Calculated properties

monoclinic SnSi5C6 (space group Cm, monoclinic)
functional: r²SCAN
orientationally averaged effective hole mass (harmonic average): 0.526 m₀

monoclinic silicon(IV) sulfide (SiS2) (space group P21/c, monoclinic)
functional: PBE+D3(BJ)
orientationally averaged effective hole mass (harmonic average): 1.388 m₀

monoclinic ordered In0.25Ga0.75P (space group Cm, monoclinic)
functional: GLLB-SC
orientationally averaged effective hole mass (harmonic average): 0.276 m₀

monoclinic AlScO3 (space group C2/m, monoclinic)
functional: GGA-PBEsol
remark: doubtful
orientationally averaged effective hole mass (harmonic average): 2.232 m₀

Na3LiS6 (space group Cm)
functional: GGA-PBE
remark: doubtful
orientationally averaged effective hole mass (harmonic average): 1.647 m₀

triclinic SnCSi22 (space group P1, triclinic)
functional: mBJ
remark: doubtful
orientationally averaged effective hole mass (harmonic average): 0.297 m₀

CdI2-type hafnium(IV) sulfide, nanosheet, layer count 2
functional: r²SCAN
orientationally averaged effective hole mass (harmonic average): 0.272 m₀

double perovskite Sr2LiReO6 (space group Fm-3m, cubic)
functional: LDA
remark: doubtful
orientationally averaged effective hole mass (harmonic average): 1.455 m₀